Simulation summary

| compound | case | theory | remark | result |
|---|---|---|---|---|
| amorphous indium gallium zinc oxide with an atomic ratio of In:Ga:Zn = 2:3:1 | In atom (neighbours O at 2.11, 2.18, 2.18 and 2.20 Å; H at 1.79 Å; nearest metal Ga at 2.82 Å; 1.79 Å from the defect) at interstitial H (charge -1; as H on metal; nearest metals In at 1.8 Å, In at 2.1 Å, Ga at 2.7 Å, Ga at 2.8 Å and In at 3.2 Å) | r2SCAN meta-GGA | such values missed their lab check, which had only other elements; a learned potential made the glass; the structure isn't a minimum in HSE06; usually not the lowest form at this charge; includes a lasting rearrangement of the glass | ¹¹⁵In quadrupolar coupling constant C_Q 193 MHz; asymmetry parameter η of the electric field gradient tensor 0.06 |
| polar orthorhombic (Pca21) Hf0.5Zr0.5O2 with Sn on 6.25% of the cation sites | clamped to the polar phase's (111) plane at -2% biaxial strain, in its own lowest orientation, one quasi-random Hf15Zr15Sn2O64 cell | GGA-PBEsol | not checked against measurements | pseudocubic lattice parameter, shortest axis 5.004 Å; intermediate pseudocubic lattice constant 5.018 Å; longest pseudocubic axis 5.201 Å |
| O vacancy with one H inside, in amorphous InMgO (cation ratio In:Mg = 5:1) | - | HSE06 (relaxed in HSE06) | a learned potential made the glass; not checked against measurements; only 6 of 12 sites gave a value; leaves out levels buried in the valence band; some of its traps are shallow in r2SCAN, and may ionise in a larger cell | standard deviation over sites of the occupied Kohn-Sham defect level, charge -1 0.36 eV |
| SrO-terminated (001) face of tetragonal SrTiO3, bare to begin with, after each of 5.0 O per nm² is replaced by 2 F | reaction O(surface) + 2 HF(g) → 2 F(surface) + H2O(g), 1.21 nm² cell | RPBE//r2SCAN+rVV10 | not checked against measurements; a rebuilt layer, which a real surface needn't reach | mean differential reaction energy over the range from zero to this coverage -2.52 eV; mean energy change of the reaction on going from 2.5 nm⁻² to this coverage -2.59 eV |